Within HSE06, Pd₄Cu₃As [I4/mmm] is found to have a mean density of states in a window of roughly ±0.4 eV centred on EF of 0.295 states/eV per atom.

The (100) face of MgAg₂Cu [I4/mmm] (4.0 Å thick layer) was studied in PET-MAD-S 1.6 (machine-learned potential), where its surface energy equals 1.06 J m-2.

Within r²SCAN, the (11-20) surface of Hg2Zn2SeTe3 [P3m1] (8.7 Å film) is found to have a mean distance to the closest neighbouring atom of 2.614 Å, a geometric slab thickness excluding atomic radii of 7.549 Å and a minimum nearest-neighbour distance of 2.572 Å.

Within BEEF-vdW, the (100) surface of In3N2P [Imm2] (3.7 Å film) is found to have a conduction band minimum below the vacuum level of 4.18 eV.